Calculated properties

When GaSiPSe (space group R3m) is calculated with r2SCAN+rVV10, the bulk modulus is 37 GPa. We ran r2SCAN+rVV10 on Nb3Sb2Te5 (space group I-43m) and found that its bulk modulus is 102 GPa. We ran r2SCAN+rVV10 on TiRu2Ge (space group P63/mmc) and found that its bulk modulus is 217 GPa. When BePtSi (space group Pnma) is calculated with r2SCAN, the bulk modulus is 166 GPa. When La6B6O18 (space group Pm) is calculated with r2SCAN, the bulk modulus is 119 GPa. When TlGeS (space group P-3m1) is calculated with r2SCAN+rVV10, the bulk modulus is 28 GPa. We ran r2SCAN on Nb2Mo2C3 (space group C2/m) and found that its bulk modulus is 228 GPa. When Bi2KRbO6 (space group P4/mmm) is calculated with r2SCAN, the bulk modulus is 104 GPa. When MnAgSe2 (space group R3m) is calculated with r2SCAN, the bulk modulus is 63 GPa. We ran r2SCAN on dichromium carbide (space group Pbcn) and found that its bulk modulus is 140 GPa. When V5O4S (space group P63/mmc) is calculated with r2SCAN, the bulk modulus is 167 GPa. When ZnHg2S3 (space group Imm2) is calculated with r2SCAN+rVV10, the bulk modulus is 68 GPa. When Mo3HgS6 (space group P6322) is calculated with r2SCAN+rVV10, the bulk modulus is 32 GPa. We ran r2SCAN on HfTiN2 (space group R-3m) and found that its bulk modulus is 274 GPa. We ran r2SCAN on terbium metaborate (space group Pca21) and found that its bulk modulus is 154 GPa. We ran r2SCAN on BaMgTe2O6 (space group Pnma) and found that its bulk modulus is 27 GPa. We ran r2SCAN on ZnCaO2 (space group R-3m) and found that its bulk modulus is 147 GPa. When Ga2MgAs2Te2S2 (space group R-3m) is calculated with r2SCAN+rVV10, the bulk modulus is 33 GPa. We ran r2SCAN on Al2SiO5 (space group Pnnm) and found that its bulk modulus is 159 GPa. Experimentally, it has a bulk modulus of 158 GPa (andalusite, single crystal, Reuss average from single-crystal constants, Brillouin scattering). When AuTcSc2 (space group Fm-3m) is calculated with r2SCAN, the bulk modulus is 134 GPa. When K22CaCu8O16 (space group C2) is calculated with r2SCAN+U, the bulk modulus is 31 GPa. We ran r2SCAN on CoRuSi2 (space group R3) and found that its bulk modulus is 219 GPa. We ran r2SCAN on aluminum fluoride oxide (space group Cmcm) and found that its bulk modulus is 122 GPa. We ran PBEsol on Ru2ScSb (space group Fm-3m) and found that its bulk modulus is 203 GPa.